First-principles data

r²SCAN+U gives tetragonal Ba3FeSbO7 [I4mm, #107] an average on-site IFC (Ba) of 117 N/m, an average on-site IFC (Fe) of 216 N/m, an average on-site IFC (Sb) of 548 N/m and an average on-site IFC (O) of 155 N/m. r²SCAN+U predicts that trigonal HfTaMoO6 [P-31c, #163] has an average on-site IFC (Hf) of 369 N/m, an average on-site IFC (Ta) of 488 N/m, an average on-site IFC (Mo) of 283 N/m and an average on-site IFC (O) of 222 N/m. r²SCAN+U predicts that columbite NiNb2O6 has an average on-site IFC (Ni) of 179 N/m, an average on-site IFC (Nb) of 507 N/m and an average on-site IFC (O) of 228 N/m. r²SCAN predicts that tetragonal AgCuAl2S4 [I-42m, #121] has an average on-site IFC (Ag) of 59 N/m, an average on-site IFC (Cu) of 59 N/m, an average on-site IFC (Al) of 189 N/m and an average on-site IFC (S) of 162 N/m. r²SCAN gives orthorhombic Tm2Cu2O5 [Pna21, #33] an average on-site IFC (Tm) of 235 N/m, an average on-site IFC (Cu) of 208 N/m and an average on-site IFC (O) of 185 N/m. r²SCAN predicts that AgAl3As2Se2 [P-4m2] has an average on-site IFC (Ag) of 47 N/m, an average on-site IFC (Al) of 160 N/m, an average on-site IFC (As) of 183 N/m and an average on-site IFC (Se) of 126 N/m. r²SCAN+U predicts that monoclinic MnTi(PO4)2 [P21/m, #11] has an average on-site IFC (Mn) of 151 N/m, an average on-site IFC (Ti) of 396 N/m, an average on-site IFC (P) of 986 N/m and an average on-site IFC (O) of 345 N/m. r²SCAN+rVV10 predicts that rhombohedral MgSb2Te4 [R-3m, #166] has an average on-site IFC (Mg) of 47 N/m, an average on-site IFC (Sb) of 73 N/m and an average on-site IFC (Te) of 67 N/m.